Relaxed structures from a DFT study of Cd on B's site at the B core of the 30° Shockley partial in BAs (F-43m)

They can include metastable forms and reference structures, such as a clean host or a free molecule. Learned potentials proposed many of the starting structures, and made any amorphous part.

The defect in the perfect supercell (As288B287Cd, charge +2, net moment 1 μB), relaxed in r2SCAN:
576
Lattice="17.5808 -16.5754 0 17.5808 16.5754 0 0 0 13.5337" pbc="T T T"
As 17.581 -14.501 0
B 19.534 -13.816 0.001
As 13.673 -11.733 0
As 19.528 -11.744 0.002
B 21.479 -11.06 0.003
B 15.627 -11.048 0
As 15.623 -8.976 0
As 21.471 -8.986 0.006
B 11.719 -8.287 0
B 17.576 -8.289 0.002
B 23.421 -8.299 0.009
As 11.72 -6.213 -0.001
As 17.571 -6.216 0.001
As 23.368 -6.219 0.04
B 7.816 -5.526 -0.001
B 13.671 -5.526 0
B 19.521 -5.526 0.005
B 25.299 -5.539 0.04
As 7.816 -3.452 -0.001
As 13.673 -3.453 0
As 19.528 -3.453 0.001
As 31.257 -3.447 0.001
B 3.91 -2.764 -0.001
B 9.768 -2.765 0
B 15.626 -2.766 0.001
B 21.481 -2.763 0.002
B 27.328 -2.705 0.025
As 3.908 -0.692 -0.001
As 9.768 -0.691 0
As 15.628 -0.693 0
As 21.484 -0.69 0
As 27.332 -0.637 0.021
B 0.005 0.001 0
B 5.861 -0.005 0.001
B 11.721 -0.004 0
B 17.58 -0.003 0
B 23.437 0.002 0
B 29.305 0.013 0.001
As 5.858 2.067 0.001
As 11.722 2.07 0.001
As 17.582 2.07 0
As 23.439 2.076 -0.001
As 29.303 2.088 0
B 7.813 2.753 0.003
B 13.677 2.753 0.001
B 19.534 2.761 0
B 25.39 2.77 0
B 31.258 2.77 -0.001
As 7.808 4.825 0.003
As 13.68 4.825 0.003
As 19.537 4.834 -0.001
B 9.764 5.517 0.005
B 15.631 5.519 0.001
B 21.488 5.526 -0.001
B 27.346 5.528 -0.001
As 9.761 7.591 0.009
As 15.636 7.593 0
B 11.745 8.222 0.047
B 17.587 8.286 -0.001
B 13.736 11.044 0.035
As 11.876 10.246 0.264
B 16.604 -13.812 1.692
As 16.6 -11.74 1.692
As 22.46 -11.745 1.694
B 18.553 -11.053 1.694
B 12.696 -11.047 1.692
As 12.695 -8.974 1.691
As 18.547 -8.981 1.695
As 24.409 -8.984 1.697
B 8.791 -8.287 1.69
B 14.648 -8.287 1.693
B 20.498 -8.292 1.698
As 8.793 -6.213 1.689
As 14.646 -6.214 1.692
As 20.478 -6.218 1.707
As 26.362 -6.223 1.695
B 10.744 -5.526 1.691
B 16.597 -5.526 1.694
B 22.415 -5.528 1.718
As 4.887 -3.453 1.69
As 10.745 -3.452 1.691
As 16.601 -3.454 1.692
As 22.452 -3.453 1.696
As 28.329 -3.45 1.689
B 6.84 -2.765 1.691
B 12.697 -2.765 1.692
B 18.553 -2.764 1.693
B 24.41 -2.762 1.692
B 30.281 -2.759 1.691
As 0.982 -0.689 1.691
As 6.839 -0.692 1.692
As 12.698 -0.692 1.692
As 18.556 -0.692 1.692
As 24.412 -0.684 1.693
As 30.28 -0.683 1.691
B 2.934 -0.001 1.692
B 8.791 -0.006 1.693
B 14.651 -0.006 1.692
B 20.508 -0.001 1.692
B 26.357 0.03 1.708
B 32.234 0.003 1.69
As 2.93 2.071 1.692
As 8.791 2.066 1.694
As 14.654 2.066 1.693
As 20.511 2.072 1.691
As 26.365 2.095 1.697
As 32.232 2.077 1.691
B 4.883 2.758 1.694
B 10.744 2.752 1.694
B 16.606 2.758 1.692
B 22.463 2.764 1.691
B 28.322 2.771 1.693
As 10.746 4.824 1.697
As 16.609 4.83 1.692
As 22.465 4.836 1.69
As 28.323 4.843 1.691
B 6.833 5.518 1.695
B 12.71 5.483 1.712
B 18.561 5.523 1.691
B 24.416 5.529 1.691
As 12.72 7.54 1.726
As 18.565 7.595 1.69
As 24.419 7.601 1.689
B 8.784 8.28 1.698
B 14.662 8.278 1.697
B 20.516 8.288 1.69
As 14.709 10.357 1.718
As 20.52 10.36 1.689
B 16.645 11.051 1.705
B 22.471 11.05 1.69
As 16.614 13.124 1.691
B 18.565 13.815 1.691
B 28.327 -5.534 1.754
As 17.581 -14.502 3.383
B 19.534 -13.814 3.384
As 13.672 -11.737 3.383
As 19.531 -11.742 3.384
B 21.484 -11.053 3.386
B 15.624 -11.05 3.384
As 9.766 -8.973 3.382
As 15.622 -8.978 3.384
As 21.48 -8.981 3.386
B 11.719 -8.286 3.383
B 17.573 -8.289 3.386
B 23.433 -8.291 3.388
As 11.719 -6.213 3.382
As 17.566 -6.217 3.389
As 23.427 -6.218 3.389
B 7.818 -5.525 3.381
B 13.669 -5.526 3.384
B 19.512 -5.527 3.393
B 25.386 -5.529 3.386
As 7.817 -3.453 3.382
As 13.672 -3.453 3.383
As 19.527 -3.454 3.386
As 25.392 -3.454 3.381
As 31.26 -3.45 3.382
B 3.913 -2.762 3.383
B 9.768 -2.765 3.383
B 15.625 -2.766 3.384
B 21.48 -2.761 3.387
B 27.346 -2.759 3.379
As 3.911 -0.69 3.383
As 9.769 -0.693 3.384
As 15.628 -0.695 3.383
As 21.483 -0.689 3.385
As 27.345 -0.681 3.382
As 33.211 -0.688 3.381
B 0.003 0.001 3.383
B 5.863 -0.002 3.384
B 11.722 -0.006 3.385
B 17.58 -0.003 3.383
B 23.435 0.002 3.385
B 29.3 0.005 3.382
As 5.861 2.07 3.384
As 11.723 2.066 3.386
As 17.583 2.069 3.383
As 23.439 2.076 3.383
As 29.3 2.078 3.382
B 13.68 2.743 3.39
B 7.814 2.757 3.385
B 19.535 2.761 3.383
B 25.388 2.775 3.387
B 31.254 2.765 3.383
As 7.813 4.83 3.386
As 13.686 4.809 3.396
As 19.538 4.833 3.381
As 25.392 4.845 3.383
B 9.767 5.518 3.387
B 15.634 5.515 3.387
B 21.489 5.525 3.382
B 27.346 5.53 3.383
As 9.766 7.591 3.389
As 15.641 7.589 3.388
As 21.493 7.598 3.38
B 11.722 8.276 3.391
B 17.592 8.285 3.385
B 23.444 8.29 3.381
As 11.724 10.356 3.424
As 17.61 10.358 3.39
As 23.449 10.362 3.38
B 13.683 11.051 3.384
B 19.555 11.051 3.386
As 19.543 13.123 3.382
B 15.633 13.814 3.381
B 16.604 -13.812 5.075
As 16.602 -11.74 5.074
As 22.463 -11.743 5.076
B 18.554 -11.051 5.076
B 12.695 -11.048 5.074
As 12.694 -8.975 5.074
As 18.552 -8.979 5.076
As 24.414 -8.98 5.078
B 8.79 -8.285 5.074
B 14.646 -8.287 5.076
B 20.504 -8.29 5.078
As 8.792 -6.213 5.074
As 14.642 -6.215 5.076
As 20.5 -6.217 5.078
As 26.367 -6.217 5.079
B 10.743 -5.525 5.075
B 16.591 -5.526 5.077
B 22.455 -5.527 5.079
B 28.32 -5.522 5.074
As 4.89 -3.452 5.073
As 10.744 -3.453 5.075
As 16.599 -3.454 5.076
As 22.46 -3.453 5.076
As 28.325 -3.448 5.072
B 6.841 -2.763 5.074
B 12.697 -2.766 5.076
B 18.552 -2.762 5.076
B 24.415 -2.763 5.075
B 30.279 -2.76 5.072
As 0.981 -0.689 5.073
As 6.84 -0.691 5.075
As 12.699 -0.694 5.076
As 18.555 -0.691 5.075
As 24.415 -0.689 5.074
As 30.279 -0.685 5.072
B 2.934 0 5.074
B 8.793 -0.003 5.076
B 14.653 -0.011 5.077
B 20.506 0.001 5.075
B 26.367 0.006 5.072
B 32.233 0.002 5.073
As 2.931 2.072 5.075
As 8.792 2.069 5.076
As 14.658 2.057 5.077
As 20.51 2.073 5.074
As 26.368 2.081 5.072
As 32.231 2.075 5.073
B 4.884 2.76 5.076
B 10.745 2.756 5.077
B 16.608 2.755 5.076
B 22.461 2.765 5.074
B 28.322 2.767 5.073
As 10.746 4.829 5.078
As 16.614 4.827 5.075
As 22.465 4.838 5.073
As 28.323 4.84 5.073
B 6.835 5.522 5.077
B 12.702 5.511 5.077
B 18.564 5.521 5.074
B 24.415 5.533 5.073
As 12.705 7.585 5.079
As 18.57 7.593 5.073
As 24.419 7.604 5.073
B 8.787 8.284 5.078
B 14.656 8.284 5.074
B 20.52 8.287 5.073
As 14.668 10.359 5.071
As 20.533 10.36 5.071
B 16.621 11.051 5.071
B 22.478 11.051 5.073
As 16.613 13.124 5.071
B 18.565 13.814 5.073
As 11.727 10.36 6.726
As 17.582 -14.502 6.765
B 19.535 -13.813 6.766
As 13.672 -11.736 6.764
As 19.532 -11.741 6.766
B 21.485 -11.053 6.768
B 15.625 -11.049 6.766
As 9.766 -8.973 6.765
As 15.623 -8.977 6.766
As 21.482 -8.98 6.768
B 11.719 -8.286 6.766
B 17.574 -8.288 6.767
B 23.435 -8.29 6.769
As 11.718 -6.213 6.767
As 17.568 -6.216 6.765
As 23.431 -6.217 6.769
B 7.818 -5.525 6.767
B 13.669 -5.525 6.768
B 19.516 -5.526 6.763
B 25.389 -5.527 6.773
As 7.817 -3.452 6.766
As 13.672 -3.453 6.767
As 19.528 -3.453 6.766
As 25.393 -3.452 6.769
As 31.262 -3.449 6.76
B 3.914 -2.761 6.765
B 9.768 -2.765 6.767
B 15.625 -2.766 6.769
B 21.481 -2.761 6.766
B 27.346 -2.756 6.765
As 3.911 -0.69 6.765
As 9.769 -0.692 6.767
As 15.628 -0.695 6.769
As 21.483 -0.688 6.765
As 27.345 -0.678 6.761
As 33.212 -0.687 6.763
B 0.004 0.001 6.765
B 5.864 -0.001 6.766
B 11.722 -0.005 6.768
B 17.58 -0.003 6.768
B 23.435 0.003 6.764
B 29.3 0.006 6.763
As 5.862 2.071 6.767
As 11.723 2.067 6.767
As 17.583 2.069 6.768
As 23.439 2.077 6.764
As 29.301 2.08 6.763
B 13.68 2.745 6.764
B 7.815 2.759 6.768
B 19.535 2.761 6.767
B 25.388 2.777 6.758
B 31.254 2.766 6.765
As 7.813 4.832 6.768
As 13.686 4.813 6.76
As 19.538 4.833 6.767
As 25.392 4.847 6.762
B 9.767 5.519 6.768
B 15.634 5.516 6.764
B 21.49 5.526 6.766
B 27.346 5.53 6.764
As 9.767 7.593 6.768
As 15.643 7.59 6.761
As 21.493 7.598 6.766
B 11.721 8.279 6.764
B 17.594 8.286 6.762
B 23.444 8.29 6.766
As 17.616 10.359 6.751
As 23.448 10.362 6.766
B 13.687 11.052 6.758
B 19.558 11.051 6.757
As 19.544 13.124 6.763
B 15.635 13.815 6.763
B 22.424 -5.525 8.442
B 28.334 -5.529 8.394
B 26.356 0.037 8.435
As 26.364 2.1 8.446
B 12.71 5.49 8.445
As 12.72 7.552 8.434
As 14.725 10.361 8.419
B 16.654 11.051 8.433
B 16.605 -13.811 8.457
As 16.602 -11.739 8.457
As 22.462 -11.743 8.459
B 18.554 -11.052 8.458
B 12.696 -11.046 8.457
As 12.695 -8.973 8.457
As 18.55 -8.98 8.457
As 24.412 -8.982 8.46
B 8.791 -8.286 8.458
B 14.648 -8.286 8.458
B 20.501 -8.29 8.457
As 8.792 -6.213 8.458
As 14.646 -6.214 8.458
As 20.484 -6.218 8.45
As 26.371 -6.22 8.465
B 10.743 -5.525 8.459
B 16.598 -5.526 8.459
As 4.888 -3.452 8.457
As 10.744 -3.452 8.458
As 16.602 -3.454 8.459
As 22.455 -3.452 8.456
As 28.331 -3.444 8.453
B 6.84 -2.764 8.458
B 12.696 -2.765 8.46
B 18.554 -2.764 8.459
B 24.413 -2.76 8.459
B 30.283 -2.756 8.452
As 0.984 -0.687 8.455
As 6.839 -0.691 8.458
As 12.698 -0.691 8.46
As 18.556 -0.691 8.459
As 24.412 -0.682 8.454
As 30.281 -0.681 8.452
B 2.935 0 8.457
B 8.792 -0.004 8.459
B 14.651 -0.006 8.46
B 20.509 0 8.458
B 32.235 0.005 8.455
As 2.932 2.072 8.457
As 8.791 2.068 8.459
As 14.654 2.066 8.46
As 20.511 2.072 8.458
As 32.233 2.078 8.455
B 4.884 2.76 8.459
B 10.744 2.755 8.46
B 16.606 2.758 8.459
B 22.463 2.764 8.457
B 28.322 2.773 8.453
As 10.746 4.828 8.458
As 16.61 4.831 8.459
As 22.465 4.837 8.457
As 28.324 4.845 8.455
B 6.834 5.52 8.46
B 18.561 5.524 8.457
B 24.416 5.529 8.456
As 18.565 7.596 8.457
As 24.419 7.602 8.457
B 8.786 8.283 8.459
B 14.666 8.281 8.451
B 20.517 8.288 8.457
As 20.521 10.361 8.456
B 22.471 11.051 8.457
As 16.619 13.126 8.451
B 18.568 13.816 8.455
As 11.895 10.265 9.888
As 17.583 -14.5 10.148
B 19.535 -13.815 10.149
As 13.674 -11.731 10.147
As 19.529 -11.743 10.149
B 15.628 -11.047 10.15
As 9.767 -8.973 10.149
As 15.624 -8.975 10.149
As 21.474 -8.985 10.149
B 11.719 -8.287 10.15
B 23.426 -8.298 10.149
As 11.719 -6.213 10.15
As 23.382 -6.217 10.125
B 7.816 -5.525 10.15
B 19.522 -5.526 10.15
B 25.319 -5.533 10.125
As 7.816 -3.452 10.149
As 31.264 -3.445 10.138
B 3.911 -2.763 10.149
B 27.328 -2.69 10.115
As 3.909 -0.691 10.149
As 21.485 -0.689 10.149
As 33.217 -0.681 10.145
As 27.33 -0.627 10.116
B 0.007 0.002 10.147
B 5.862 -0.004 10.15
B 23.437 0.003 10.149
B 29.305 0.017 10.142
As 23.439 2.077 10.148
As 29.303 2.091 10.144
B 25.39 2.771 10.146
B 31.259 2.772 10.147
As 19.537 4.834 10.149
As 25.393 4.844 10.148
B 15.632 5.52 10.15
B 21.489 5.526 10.149
B 27.347 5.528 10.149
As 15.637 7.594 10.148
As 21.491 7.598 10.149
B 11.744 8.235 10.116
B 17.588 8.287 10.147
B 23.443 8.289 10.149
As 17.596 10.36 10.145
As 23.446 10.362 10.149
B 13.755 11.044 10.091
B 19.545 11.05 10.149
As 19.54 13.123 10.148
B 15.635 13.817 10.144
B 21.481 -11.058 10.15
B 17.577 -8.288 10.151
As 17.572 -6.215 10.15
B 13.671 -5.526 10.151
As 13.673 -3.453 10.15
As 19.529 -3.453 10.15
As 25.388 -3.448 10.154
B 9.768 -2.764 10.151
B 15.626 -2.765 10.151
B 21.482 -2.762 10.15
As 9.768 -0.691 10.15
As 15.628 -0.693 10.151
B 11.721 -0.004 10.152
B 17.58 -0.002 10.151
As 5.859 2.068 10.15
As 11.722 2.07 10.152
As 17.583 2.07 10.151
B 7.813 2.756 10.15
B 13.677 2.754 10.152
B 19.535 2.762 10.15
As 7.809 4.828 10.152
As 13.68 4.826 10.15
B 9.765 5.522 10.152
As 9.762 7.599 10.151
B 16.614 -13.801 11.841
As 22.445 -11.763 11.843
As 16.606 -11.732 11.841
B 12.697 -11.048 11.841
B 18.558 -11.049 11.843
As 12.695 -8.974 11.841
As 18.552 -8.977 11.843
As 24.373 -9.034 11.847
B 8.79 -8.287 11.841
B 14.648 -8.287 11.842
B 20.504 -8.29 11.844
As 8.792 -6.213 11.841
As 14.646 -6.214 11.842
As 20.493 -6.216 11.844
B 10.744 -5.526 11.842
B 16.598 -5.527 11.843
B 22.444 -5.526 11.846
Cd 28.308 -5.525 11.836
As 4.887 -3.452 11.84
As 10.745 -3.452 11.841
As 16.601 -3.454 11.842
As 22.455 -3.452 11.843
As 28.334 -3.113 11.831
B 6.84 -2.764 11.841
B 12.697 -2.765 11.842
B 18.554 -2.764 11.843
B 24.409 -2.76 11.842
B 30.32 -2.689 11.836
As 0.978 -0.692 11.84
As 6.839 -0.691 11.841
As 12.698 -0.692 11.842
As 18.556 -0.691 11.842
As 24.412 -0.685 11.841
As 30.317 -0.628 11.837
B 2.93 -0.006 11.841
B 8.792 -0.003 11.843
B 14.651 -0.006 11.843
B 20.509 -0.001 11.842
B 26.363 0.013 11.839
B 32.26 0.036 11.839
As 2.925 2.064 11.842
As 8.791 2.071 11.843
As 14.654 2.066 11.843
As 20.511 2.072 11.841
As 26.367 2.088 11.839
As 32.245 2.098 11.84
B 4.875 2.745 11.843
B 10.744 2.759 11.844
B 16.606 2.759 11.842
B 22.463 2.764 11.841
B 28.324 2.767 11.84
As 10.745 4.836 11.844
As 16.608 4.832 11.842
As 22.465 4.837 11.841
As 28.324 4.843 11.84
B 6.809 5.484 11.845
B 12.701 5.518 11.844
B 18.56 5.524 11.841
B 24.416 5.529 11.841
As 12.707 7.594 11.845
As 18.564 7.597 11.84
As 24.419 7.602 11.84
B 8.727 8.22 11.848
B 14.659 8.283 11.841
B 20.515 8.288 11.84
As 14.662 10.354 11.836
As 20.52 10.361 11.84
B 16.613 11.048 11.838
B 22.47 11.05 11.841
As 16.606 13.122 11.838
B 18.56 13.811 11.84
As 26.052 -6.327 11.86
As 9.767 -8.974 13.532
As 25.384 -3.453 13.53
As 33.214 -0.683 13.532
As 25.393 4.843 13.532
As 21.491 7.598 13.532
B 23.443 8.289 13.532
As 17.594 10.359 13.532
As 23.446 10.362 13.531
B 19.544 11.05 13.531
As 19.538 13.123 13.531
B 15.632 13.815 13.532
